monoclinic strontium magnesium telluride SrMg5Te6 [C2/m] by PET-OMAD-S+D3(BJ) (machine-learned potential) → formation energy from the elements -0.98 eV atom⁻¹
monoclinic intermetallic Nb5Cu [P2/m] by PBEsol+DMFT → theoretical energy band gap 0.00 eV
(010)-oriented orthorhombic intermetallic TaW3Mo4 surface [Immm], 8.9 Å film by DFT (r2SCAN) → E_vac − EF 4.71 eV
triclinic Li4SnSiS6 [P1] by DFT (r2SCAN) (remark: doubtful) → harmonic average of the effective mass of holes over crystal directions 1.865 m₀
scandium iodide (ScI3), Lu_Sc defect in a sheet, 1 in 8 by r2SCAN+D3(BJ)-ATM → E_vac − E_CBM 4.05 eV
sulvanite-type copper vanadium telluride [P-43m], Ti_V defect, 1 in 4 by DFT (PBEsol) → theoretical largest energy gap near the Fermi level 0.563 eV, theoretical energy of the lowest unoccupied state relative to the highest occupied state 0.000 eV
BaMgAg2In [I-4m2], (100) surface, 4.5 Å film by GAM → E_vac − EF 2.81 eV
orthorhombic intermetallic TaMn2Cr3 [Amm2] by HSE12s → average DOS within approximately ±0.4 eV of the Fermi level 0.564 states/eV per atom